compound; symmetry; functional; cell volume per atom [Å^3/atom]
orthorhombic La3B2N4; #71; DFT (PBE); 14.3